Relaxed structures from a DFT study of W5Si3 (I4/mcm); W5Si3-type structure, in shear on (010) along [001]

They can include metastable forms, forms that only their symmetry keeps from distorting, and reference structures, such as a clean host or a free molecule. Many lattices were held, and may come from another functional.

The crystal (W5Si3), relaxed in r2SCAN with the lattice free:
{"group": "I4/mcm", "cell": {"a": 9.614, "c": 4.937}, "sites": [["Si", "4a", 0, 0, 0.25], ["Si", "8h", 0.1678, 0.3322, 0], ["W", "4b", 0, 0.5, 0.25], ["W", "16k", 0.0755, 0.2236, 0.5]]}

The crystal (W5Si3), relaxed in r2SCAN with its shear strain held at 1.4% and its other strains free:
{"group": "C2/c", "cell": {"a": 10.748, "b": 9.613, "c": 4.938, "beta": 116.55}, "sites": [["Si", "4e", 0, 0.0002, 0.75], ["Si", "8f", 0.1678, 0.3321, 0.666], ["W", "4e", 0, 0.4993, 0.75], ["W", "8f", 0.0755, 0.2236, 0.0757], ["W", "8f", 0.2237, 0.0754, 0.7239]]}

The crystal (W5Si3), relaxed in r2SCAN with its shear strain held at 3.5% and its other strains free:
{"group": "C2/c", "cell": {"a": 10.663, "b": 9.611, "c": 4.94, "beta": 115.58}, "sites": [["Si", "4e", 0, 0.0004, 0.25], ["Si", "8f", 0.1676, 0.3319, 0.1632], ["W", "4e", 0, 0.4984, 0.25], ["W", "8f", 0.0758, 0.2236, 0.576], ["W", "8f", 0.2238, 0.0752, 0.2243]]}

The crystal (W5Si3), relaxed in r2SCAN with its shear strain held at 7% and its other strains free:
{"group": "C2/c", "cell": {"a": 10.539, "b": 9.602, "c": 4.946, "beta": 113.92}, "sites": [["Si", "4e", 0, 0.0006, 0.75], ["Si", "8f", 0.1671, 0.331, 0.6585], ["W", "4e", 0, 0.4972, 0.75], ["W", "8f", 0.0766, 0.2234, 0.0768], ["W", "8f", 0.2244, 0.0743, 0.7258]]}

The crystal (W5Si3), relaxed in r2SCAN with its shear strain held at 10.5% and its other strains free:
{"group": "C2/c", "cell": {"a": 10.435, "b": 9.591, "c": 4.955, "beta": 112.21}, "sites": [["Si", "4e", 0, 0.0008, 0.75], ["Si", "8f", 0.1662, 0.3298, 0.6532], ["W", "4e", 0, 0.4965, 0.75], ["W", "8f", 0.0779, 0.2233, 0.0777], ["W", "8f", 0.2253, 0.0732, 0.7282]]}

The crystal (W5Si3), relaxed in r2SCAN with its shear strain held at 14% and its other strains free:
{"group": "C2/c", "cell": {"a": 10.346, "b": 9.575, "c": 4.967, "beta": 110.49}, "sites": [["Si", "4e", 0, 0.0007, 0.25], ["Si", "8f", 0.1651, 0.3282, 0.1472], ["W", "4e", 0, 0.4959, 0.25], ["W", "8f", 0.0797, 0.2232, 0.5782], ["W", "8f", 0.2266, 0.0717, 0.231]]}

The crystal (W5Si3), relaxed in r2SCAN with its shear strain held at 17.5% and its other strains free:
{"group": "C2/c", "cell": {"a": 10.269, "b": 9.552, "c": 4.987, "beta": 108.77}, "sites": [["Si", "4e", 0, 0.0003, 0.75], ["Si", "8f", 0.1635, 0.3261, 0.6397], ["W", "4e", 0, 0.4953, 0.75], ["W", "8f", 0.0823, 0.2231, 0.0785], ["W", "8f", 0.228, 0.0696, 0.7336]]}

The crystal (W5Si3), relaxed in r2SCAN with its shear strain held at 21% and its other strains free:
{"group": "C2/c", "cell": {"a": 10.207, "b": 9.518, "c": 5.015, "beta": 107.07}, "sites": [["Si", "4e", 0, 0.0005, 0.25], ["Si", "8f", 0.1614, 0.3233, 0.6306], ["W", "4e", 0, 0.4948, 0.75], ["W", "8f", 0.086, 0.2233, 0.0789], ["W", "8f", 0.2297, 0.0666, 0.7357]]}

The crystal (W5Si3), relaxed in r2SCAN with its shear strain held at 24.5% and its other strains free:
{"group": "C2/c", "cell": {"a": 10.164, "b": 9.474, "c": 5.045, "beta": 105.35}, "sites": [["Si", "4e", 0, 0.0024, 0.25], ["Si", "8f", 0.159, 0.3199, 0.6205], ["W", "4e", 0, 0.4949, 0.75], ["W", "8f", 0.0908, 0.2244, 0.0785], ["W", "8f", 0.2315, 0.0631, 0.7383]]}

The crystal (W5Si3), relaxed in r2SCAN with its shear strain held at 28% and its other strains free:
{"group": "C2/c", "cell": {"a": 10.142, "b": 9.426, "c": 5.076, "beta": 103.59}, "sites": [["Si", "4e", 0, 0.0047, 0.25], ["Si", "8f", 0.1575, 0.3158, 0.611], ["W", "4e", 0, 0.495, 0.75], ["W", "8f", 0.0948, 0.2259, 0.0769], ["W", "8f", 0.2338, 0.0591, 0.7432]]}

The crystal (W5Si3), relaxed in r2SCAN with its shear strain held at 22.61% and its other strains free:
{"group": "C2/c", "cell": {"a": 10.183, "b": 9.499, "c": 5.03, "beta": 106.29}, "sites": [["Si", "4e", 0, 0.0016, 0.25], ["Si", "8f", 0.1602, 0.3217, 0.6255], ["W", "4e", 0, 0.4948, 0.75], ["W", "8f", 0.0883, 0.2238, 0.0786], ["W", "8f", 0.2304, 0.0649, 0.7365]]}

The crystal (W5Si3), relaxed in PBEsol with the lattice free:
{"group": "I4/mcm", "cell": {"a": 9.599, "c": 4.927}, "sites": [["Si", "4a", 0, 0, 0.25], ["Si", "8h", 0.1682, 0.3318, 0.5], ["W", "4b", 0, 0.5, 0.25], ["W", "16k", 0.0752, 0.2242, 0]]}

The crystal (W5Si3), relaxed in PBEsol with its shear strain held at 1.4% and its other strains free:
{"group": "C2/c", "cell": {"a": 10.73, "b": 9.598, "c": 4.927, "beta": 116.53}, "sites": [["Si", "4e", 0, 0.0001, 0.75], ["Si", "8f", 0.1681, 0.3318, 0.6662], ["W", "4e", 0, 0.4993, 0.75], ["W", "8f", 0.0752, 0.2241, 0.0752], ["W", "8f", 0.2242, 0.0751, 0.7244]]}

The crystal (W5Si3), relaxed in PBEsol with its shear strain held at 3.5% and its other strains free:
{"group": "C2/c", "cell": {"a": 10.646, "b": 9.595, "c": 4.929, "beta": 115.56}, "sites": [["Si", "4e", 0, 0.0003, 0.75], ["Si", "8f", 0.168, 0.3315, 0.6634], ["W", "4e", 0, 0.4984, 0.75], ["W", "8f", 0.0755, 0.2241, 0.0753], ["W", "8f", 0.2244, 0.0749, 0.7249]]}

The crystal (W5Si3), relaxed in PBEsol with its shear strain held at 7% and its other strains free:
{"group": "C2/c", "cell": {"a": 10.521, "b": 9.585, "c": 4.936, "beta": 113.91}, "sites": [["Si", "4e", 0, 0.0004, 0.75], ["Si", "8f", 0.1674, 0.3306, 0.6584], ["W", "4e", 0, 0.4972, 0.75], ["W", "8f", 0.0763, 0.2239, 0.0758], ["W", "8f", 0.225, 0.0739, 0.7265]]}

The crystal (W5Si3), relaxed in PBEsol with its shear strain held at 10.5% and its other strains free:
{"group": "C2/c", "cell": {"a": 10.417, "b": 9.571, "c": 4.946, "beta": 112.21}, "sites": [["Si", "4e", 0, 0.0005, 0.75], ["Si", "8f", 0.1665, 0.3293, 0.6529], ["W", "4e", 0, 0.4964, 0.75], ["W", "8f", 0.0776, 0.2238, 0.0765], ["W", "8f", 0.226, 0.0727, 0.7293]]}

The crystal (W5Si3), relaxed in PBEsol with its shear strain held at 14% and its other strains free:
{"group": "C2/c", "cell": {"a": 10.328, "b": 9.554, "c": 4.959, "beta": 110.49}, "sites": [["Si", "4e", 0, 0.0004, 0.75], ["Si", "8f", 0.1654, 0.3276, 0.6467], ["W", "4e", 0, 0.4957, 0.75], ["W", "8f", 0.0795, 0.2237, 0.077], ["W", "8f", 0.2274, 0.0711, 0.7325]]}

The crystal (W5Si3), relaxed in PBEsol with its shear strain held at 17.5% and its other strains free:
{"group": "C2/c", "cell": {"a": 10.253, "b": 9.53, "c": 4.979, "beta": 108.77}, "sites": [["Si", "4e", 0, 0.0003, 0.75], ["Si", "8f", 0.164, 0.3253, 0.6395], ["W", "4e", 0, 0.495, 0.75], ["W", "8f", 0.0819, 0.2237, 0.0774], ["W", "8f", 0.229, 0.0688, 0.7359]]}

The crystal (W5Si3), relaxed in PBEsol with its shear strain held at 21% and its other strains free:
{"group": "C2/c", "cell": {"a": 10.195, "b": 9.495, "c": 5.004, "beta": 107.04}, "sites": [["Si", "4e", 0, 0.0004, 0.25], ["Si", "8f", 0.162, 0.3222, 0.6299], ["W", "4e", 0, 0.494, 0.75], ["W", "8f", 0.0857, 0.2243, 0.0782], ["W", "8f", 0.2309, 0.0656, 0.739]]}

The crystal (W5Si3), relaxed in PBEsol with its shear strain held at 24.5% and its other strains free:
{"group": "C2/c", "cell": {"a": 10.151, "b": 9.451, "c": 5.034, "beta": 105.32}, "sites": [["Si", "4e", 0, 0.0021, 0.25], ["Si", "8f", 0.1596, 0.3185, 0.6197], ["W", "4e", 0, 0.4937, 0.75], ["W", "8f", 0.0905, 0.2254, 0.0783], ["W", "8f", 0.2329, 0.0619, 0.7422]]}

The crystal (W5Si3), relaxed in PBEsol with its shear strain held at 28% and its other strains free:
{"group": "C2/c", "cell": {"a": 10.124, "b": 9.4, "c": 5.066, "beta": 103.59}, "sites": [["Si", "4e", 0, 0.0044, 0.75], ["Si", "8f", 0.1576, 0.3144, 0.1094], ["W", "4e", 0, 0.4939, 0.25], ["W", "8f", 0.0947, 0.2268, 0.5761], ["W", "8f", 0.235, 0.0578, 0.2468]]}

The crystal (W5Si3), relaxed in PBEsol with its shear strain held at 22.54% and its other strains free:
{"group": "C2/c", "cell": {"a": 10.17, "b": 9.477, "c": 5.019, "beta": 106.3}, "sites": [["Si", "4e", 0, 0.0013, 0.25], ["Si", "8f", 0.1609, 0.3207, 0.6252], ["W", "4e", 0, 0.4939, 0.75], ["W", "8f", 0.0878, 0.2246, 0.0781], ["W", "8f", 0.2316, 0.064, 0.74]]}

The crystal (W5Si3), relaxed in RPBE with the lattice free:
{"group": "I4/mcm", "cell": {"a": 9.704, "c": 4.996}, "sites": [["Si", "4a", 0, 0, 0.25], ["Si", "8h", 0.168, 0.332, 0.5], ["W", "4b", 0, 0.5, 0.25], ["W", "16k", 0.0753, 0.224, 0]]}

The crystal (W5Si3), relaxed in RPBE with its shear strain held at 1.4% and its other strains free:
{"group": "C2/c", "cell": {"a": 10.854, "b": 9.703, "c": 4.997, "beta": 116.61}, "sites": [["Si", "4e", 0, 0.0002, 0.75], ["Si", "8f", 0.168, 0.3319, 0.6661], ["W", "4e", 0, 0.4992, 0.75], ["W", "8f", 0.0753, 0.2239, 0.0754], ["W", "8f", 0.224, 0.0752, 0.7243]]}

The crystal (W5Si3), relaxed in RPBE with its shear strain held at 3.5% and its other strains free:
{"group": "C2/c", "cell": {"a": 10.769, "b": 9.7, "c": 5.0, "beta": 115.64}, "sites": [["Si", "4e", 0, 0.0004, 0.75], ["Si", "8f", 0.1678, 0.3317, 0.6631], ["W", "4e", 0, 0.4982, 0.75], ["W", "8f", 0.0755, 0.2239, 0.0758], ["W", "8f", 0.2242, 0.0748, 0.7248]]}

The crystal (W5Si3), relaxed in RPBE with its shear strain held at 7% and its other strains free:
{"group": "C2/c", "cell": {"a": 10.644, "b": 9.69, "c": 5.007, "beta": 113.99}, "sites": [["Si", "4e", 0, 0.0006, 0.75], ["Si", "8f", 0.1672, 0.3307, 0.6581], ["W", "4e", 0, 0.4969, 0.75], ["W", "8f", 0.0763, 0.2237, 0.0766], ["W", "8f", 0.2248, 0.0738, 0.7264]]}

The crystal (W5Si3), relaxed in RPBE with its shear strain held at 10.5% and its other strains free:
{"group": "C2/c", "cell": {"a": 10.539, "b": 9.675, "c": 5.018, "beta": 112.3}, "sites": [["Si", "4e", 0, 0.0008, 0.75], ["Si", "8f", 0.1664, 0.3293, 0.6524], ["W", "4e", 0, 0.496, 0.75], ["W", "8f", 0.0777, 0.2236, 0.0776], ["W", "8f", 0.2259, 0.0725, 0.7293]]}

The crystal (W5Si3), relaxed in RPBE with its shear strain held at 14% and its other strains free:
{"group": "C2/c", "cell": {"a": 10.45, "b": 9.656, "c": 5.033, "beta": 110.59}, "sites": [["Si", "4e", 0, 0.0007, 0.25], ["Si", "8f", 0.1652, 0.3277, 0.1463], ["W", "4e", 0, 0.4953, 0.25], ["W", "8f", 0.0795, 0.2235, 0.5783], ["W", "8f", 0.2273, 0.0708, 0.2326]]}

The crystal (W5Si3), relaxed in RPBE with its shear strain held at 17.5% and its other strains free:
{"group": "C2/c", "cell": {"a": 10.376, "b": 9.634, "c": 5.053, "beta": 108.86}, "sites": [["Si", "4e", 0, 0.0005, 0.75], ["Si", "8f", 0.1639, 0.3255, 0.6392], ["W", "4e", 0, 0.4946, 0.75], ["W", "8f", 0.082, 0.2235, 0.0787], ["W", "8f", 0.229, 0.0686, 0.7362]]}

The crystal (W5Si3), relaxed in RPBE with its shear strain held at 21% and its other strains free:
{"group": "C2/c", "cell": {"a": 10.317, "b": 9.602, "c": 5.078, "beta": 107.14}, "sites": [["Si", "4e", 0, 0, 0.25], ["Si", "8f", 0.1621, 0.3228, 0.6303], ["W", "4e", 0, 0.4936, 0.75], ["W", "8f", 0.0854, 0.2238, 0.0797], ["W", "8f", 0.2309, 0.0658, 0.7399]]}

The crystal (W5Si3), relaxed in RPBE with its shear strain held at 24.5% and its other strains free:
{"group": "C2/c", "cell": {"a": 10.277, "b": 9.561, "c": 5.106, "beta": 105.4}, "sites": [["Si", "4e", 0, 0.0018, 0.25], ["Si", "8f", 0.1598, 0.3193, 0.62], ["W", "4e", 0, 0.4931, 0.75], ["W", "8f", 0.0902, 0.2253, 0.0799], ["W", "8f", 0.2327, 0.0623, 0.7431]]}

The crystal (W5Si3), relaxed in RPBE with its shear strain held at 28% and its other strains free:
{"group": "C2/c", "cell": {"a": 10.243, "b": 9.513, "c": 5.139, "beta": 103.68}, "sites": [["Si", "4e", 0, 0.0048, 0.25], ["Si", "8f", 0.1577, 0.3155, 0.6096], ["W", "4e", 0, 0.4934, 0.75], ["W", "8f", 0.0947, 0.2268, 0.0776], ["W", "8f", 0.2346, 0.0584, 0.7479]]}

The crystal (W5Si3), relaxed in RPBE with its shear strain held at 31.5% and its other strains free:
{"group": "C2/c", "cell": {"a": 10.258, "b": 9.464, "c": 5.154, "beta": 101.8}, "sites": [["Si", "4e", 0, 0.0058, 0.25], ["Si", "8f", 0.1561, 0.3115, 0.6019], ["W", "4e", 0, 0.4931, 0.75], ["W", "8f", 0.0976, 0.2288, 0.0763], ["W", "8f", 0.2371, 0.0551, 0.7548]]}

The crystal (W5Si3), relaxed in RPBE with its shear strain held at 22.75% and its other strains free:
{"group": "C2/c", "cell": {"a": 10.292, "b": 9.582, "c": 5.093, "beta": 106.28}, "sites": [["Si", "4e", 0, 0.0011, 0.25], ["Si", "8f", 0.1608, 0.3211, 0.6248], ["W", "4e", 0, 0.4934, 0.75], ["W", "8f", 0.0879, 0.2245, 0.0798], ["W", "8f", 0.2317, 0.064, 0.7411]]}
